| crystal | space group | method | result | expt. |
|---|---|---|---|---|
| ordered Al0.6Ga0.4As0.2Sb0.8 | Cm | r2SCAN | mass per unit volume 4.652 g/cm³; average nearest-neighbor distance 2.586 Å; a-axis length 14.22 Å; b-axis length 4.300 Å; lattice constant c 10.50 Å; angle between the a and c axes of the conventional cell 119.6 degrees | - |
| CsPbBr2Cl | P4/mmm | r2SCAN | mass per unit volume 4.430 g/cm³; average nearest-neighbor distance 3.144 Å; a-axis length 5.955 Å; lattice constant c 5.659 Å; mean Br–neighbor distance (2 nearest neighbors) 2.978 Å; mean Cl–neighbor distance (2 nearest neighbors) 2.829 Å | - |
| ordered Mg0.625Zn0.375 | Amm2 | PBE | mass per unit volume 3.447 g/cm³; average nearest-neighbor distance 2.934 Å; a-axis length 4.832 Å; b-axis length 6.161 Å; lattice constant c 10.28 Å; mean Zn–neighbor distance (12 nearest neighbors) 2.996 Å | - |
| Ga3Al2InSb6 | Cm | r2SCAN | mass per unit volume 6.322 g/cm³; average nearest-neighbor distance 2.804 Å; a-axis length 6.296 Å; b-axis length 16.75 Å; lattice constant c 6.230 Å; angle between the a and c axes of the conventional cell 117.6 degrees | - |
| ordered Cd0.5Mg0.25Hg0.25S0.5Se0.5 | Pm | PBEsol | mass per unit volume 5.344 g/cm³; average nearest-neighbor distance 2.521 Å; mean Mg–neighbor distance (4 nearest neighbors) 2.525 Å; mean Hg–neighbor distance (4 nearest neighbors) 2.616 Å | - |
| ordered In0.5Ga0.1Al0.4P | Pm | PBEsol | mass per unit volume 3.867 g/cm³; average nearest-neighbor distance 2.409 Å; a-axis length 6.939 Å; b-axis length 4.014 Å; lattice constant c 16.52 Å; angle between the a and c axes of the conventional cell 98.01 degrees | - |
| Cu3AlIn2O6 | C2/m | PBEsol | mass per unit volume 6.109 g/cm³; average nearest-neighbor distance 1.895 Å; a-axis length 5.463 Å; b-axis length 9.482 Å; lattice constant c 5.992 Å; angle between the a and c axes of the conventional cell 108.0 degrees | - |
| Bi2FeRuO6 | R3 | PBE | mass per unit volume 8.670 g/cm³; average nearest-neighbor distance 2.089 Å; a-axis length 5.661 Å; lattice constant c 13.89 Å; mean Ru–neighbor distance (6 nearest neighbors) 2.049 Å; mean Fe–neighbor distance (6 nearest neighbors) 2.087 Å | - |
| ZnCdIn4S8 | F-43m | r2SCAN | mass per unit volume 4.727 g/cm³; average nearest-neighbor distance 2.504 Å; a-axis length 10.79 Å; mean Zn–neighbor distance (4 nearest neighbors) 2.419 Å; mean Cd–neighbor distance (4 nearest neighbors) 2.510 Å | - |
| NaBiO2 | I4_1/amd | r2SCAN | mass per unit volume 7.463 g/cm³; average nearest-neighbor distance 2.402 Å; a-axis length 4.796 Å; lattice constant c 10.21 Å; mean O–neighbor distance (6 nearest neighbors) 2.453 Å | - |
| ordered Cd0.25Mg0.5Zn0.25S0.75Se0.25 | Cm | r2SCAN | mass per unit volume 3.581 g/cm³; average nearest-neighbor distance 2.419 Å; a-axis length 8.105 Å; b-axis length 8.096 Å; lattice constant c 5.675 Å; angle between the a and c axes of the conventional cell 90.28 degrees | - |
| Ba2Sr2MoRuO8 | Amm2 | LDA | mass per unit volume 6.555 g/cm³; average nearest-neighbor distance 2.136 Å; a-axis length 5.491 Å; b-axis length 5.494 Å; lattice constant c 13.01 Å; mean Ru–neighbor distance (6 nearest neighbors) 2.020 Å | - |
| Si2GeC | P-4m2 | PBEsol | mass per unit volume 3.918 g/cm³; average nearest-neighbor distance 2.062 Å; mean C–neighbor distance (4 nearest neighbors) 1.979 Å; mean Ge–neighbor distance (4 nearest neighbors) 2.311 Å | - |
| Ge3Sn2SiN8 | Pm | PBEsol | mass per unit volume 5.345 g/cm³; average nearest-neighbor distance 1.838 Å; a-axis length 8.118 Å; b-axis length 3.160 Å; lattice constant c 8.130 Å; angle between the a and c axes of the conventional cell 117.5 degrees | - |
| Hf3Ti2MoN6 | P-62m | LDA | mass per unit volume 11.11 g/cm³; average nearest-neighbor distance 2.148 Å; a-axis length 5.143 Å; lattice constant c 5.293 Å; mean Ti–neighbor distance (6 nearest neighbors) 2.132 Å; mean Mo–neighbor distance (6 nearest neighbors) 2.142 Å | - |
| HfTeO5 | Pnma | PBE | mass per unit volume 4.756 g/cm³; average nearest-neighbor distance 1.858 Å; a-axis length 12.49 Å; b-axis length 5.870 Å; lattice constant c 7.356 Å; mean Te–neighbor distance (4 nearest neighbors) 1.829 Å | - |
| calcium sulfite (CaSO3) | Pnma | PBE | mass per unit volume 2.782 g/cm³; average nearest-neighbor distance 1.722 Å; a-axis length 6.762 Å; b-axis length 8.387 Å; lattice constant c 5.059 Å; mean S–neighbor distance (3 nearest neighbors) 1.554 Å | - |
| Sr2PbBaHF7 | Pm | PBEsol | mass per unit volume 5.276 g/cm³; average nearest-neighbor distance 2.431 Å; a-axis length 7.136 Å; b-axis length 4.186 Å; lattice constant c 7.302 Å; angle between the a and c axes of the conventional cell 109.4 degrees | - |
| CsRbPdBr5Cl | Imm2 | r2SCAN | mass per unit volume 4.294 g/cm³; average nearest-neighbor distance 2.732 Å; a-axis length 7.409 Å; b-axis length 7.461 Å; lattice constant c 10.63 Å; average nearest-neighbor distance for chlorine atoms 2.355 Å | - |
| ordered Mg0.5Zn0.5In2S4 | F-43m | PBE | mass per unit volume 4.236 g/cm³; average nearest-neighbor distance 2.499 Å; a-axis length 10.81 Å; mean Mg–neighbor distance (4 nearest neighbors) 2.469 Å; mean Zn–neighbor distance (4 nearest neighbors) 2.427 Å | - |
| Ta2Se3S2 | C2/m | PBE+D3(BJ) | mass per unit volume 7.240 g/cm³; average nearest-neighbor distance 2.465 Å; a-axis length 16.00 Å; b-axis length 3.454 Å; lattice constant c 5.750 Å; angle between the a and c axes of the conventional cell 106.8 degrees | - |
| vacancy-ordered double perovskite cesium tellurium bromide | - | PBE | mass per unit volume 3.992 g/cm³; average nearest-neighbor distance 3.022 Å; a-axis length 11.32 Å; mean Cs–neighbor distance (12 nearest neighbors) 4.005 Å | a = 10.919 Å (cubic) |
| Mn2FeCoPd2Ni10 | I4/mmm | PBEsol | mass per unit volume 9.404 g/cm³; average nearest-neighbor distance 2.458 Å; a-axis length 5.059 Å; lattice constant c 14.14 Å; mean Fe–neighbor distance (12 nearest neighbors) 2.473 Å; mean Co–neighbor distance (12 nearest neighbors) 2.465 Å | - |
| Ga5N2Sb2As | C2 | PBEsol | mass per unit volume 6.061 g/cm³; average nearest-neighbor distance 2.160 Å; a-axis length 11.80 Å; b-axis length 5.330 Å; lattice constant c 8.411 Å; angle between the a and c axes of the conventional cell 134.0 degrees | - |
| Cs3RbIrCuC4 | P3m1 | PBEsol | mass per unit volume 4.785 g/cm³; average nearest-neighbor distance 2.199 Å; a-axis length 5.586 Å; lattice constant c 10.12 Å; mean Rb–neighbor distance (12 nearest neighbors) 3.605 Å; mean Cs–neighbor distance (12 nearest neighbors) 3.580 Å | - |
| SeS5 | C2 | PBE+D3(BJ) | mass per unit volume 2.778 g/cm³; average nearest-neighbor distance 2.112 Å; a-axis length 11.80 Å; b-axis length 4.169 Å; lattice constant c 7.562 Å; angle between the a and c axes of the conventional cell 129.7 degrees | - |
| InAl2N3 | Cmc2_1 | PBEsol | mass per unit volume 4.891 g/cm³; average nearest-neighbor distance 1.931 Å; a-axis length 3.233 Å; b-axis length 17.15 Å; lattice constant c 5.163 Å; mean In–neighbor distance (4 nearest neighbors) 2.130 Å | - |
| Ba3Sr2CdO6 | Pmmm | PBEsol | mass per unit volume 6.024 g/cm³; average nearest-neighbor distance 2.602 Å; a-axis length 3.737 Å; b-axis length 5.276 Å; lattice constant c 11.12 Å; mean Sr–neighbor distance (6 nearest neighbors) 2.661 Å | - |
| In3AlGa2N6 | P31m | PBEsol | mass per unit volume 6.226 g/cm³; average nearest-neighbor distance 1.969 Å; a-axis length 5.781 Å; lattice constant c 5.481 Å; mean Ga–neighbor distance (4 nearest neighbors) 2.005 Å; mean Al–neighbor distance (4 nearest neighbors) 1.942 Å | - |
| Ag3CrO4Br | P4/nmm | LDA | mass per unit volume 6.333 g/cm³; average nearest-neighbor distance 2.009 Å; a-axis length 7.189 Å; lattice constant c 5.271 Å; mean Br–neighbor distance (6 nearest neighbors) 2.667 Å | - |
| In4Ga2AsP2Sb3 | P1 | PBEsol | mass per unit volume 5.419 g/cm³; average nearest-neighbor distance 2.520 Å; a-axis length 6.082 Å; b-axis length 6.117 Å; lattice constant c 9.565 Å; mean P–neighbor distance (4 nearest neighbors) 2.503 Å | - |
| SrHfCd4Sb4 | P2/m | PBEsol | mass per unit volume 7.598 g/cm³; average nearest-neighbor distance 2.964 Å; a-axis length 6.984 Å; b-axis length 5.096 Å; lattice constant c 7.398 Å; angle between the a and c axes of the conventional cell 93.43 degrees | - |